DFT results

Task: estimate the ωB97X-D3(BJ) result for the gas-phase ligand-exchange reaction InCl3 + SiH2I2 → InCl2I + SiH2ClI.
Answer: d(In-Cl) for the reacting bond of reactant 1 2.28 Å, BO_Mayer(In–Cl) of the reacting bond in reactant 1 1.06, q_Hirshfeld(In) in the first reactant 0.67 e, internuclear distance of the reacting Si–I bond in the second reactant 2.41 Å, Mayer bond index for the Si-I bond that reacts in the second reactant 1.18 and Hirshfeld charge of the silicon atom in the second reactant 0.24 e

Q: What does ωB97X-D3(BJ) give for the InH2Cl + H2 → InH3 + HCl protolysis transition state in the gas phase (S = 0 pathway)?
A: The bond-breaking In···Cl distance is 2.71 Å, the Mayer bond order (MBO) of the In–Cl bond being broken is 0.41, the breaking H–H bond length is 1.17 Å, the MBO(H–H) for the bond being broken is 0.30, the r(In–H) for the bond being formed is 1.87 Å and the Mayer bond order of the forming In-H bond is 0.59.

Task: estimate the ωB97X-D3(BJ) result for the gas-phase ligand-exchange reaction InCl3 + In(CH3)3 → In(CH3)Cl2 + In(CH3)2Cl.
Answer: d(In-Cl) for the reacting bond of reactant 1 2.28 Å, BO_Mayer(In–Cl) of the reacting bond in reactant 1 1.06, q_Hirshfeld(In) in the first reactant 0.67 e, internuclear distance of the reacting In–C bond in the second reactant 2.15 Å, Mayer bond index for the In-C bond that reacts in the second reactant 1.03 and Hirshfeld charge of the indium atom in the second reactant 0.60 e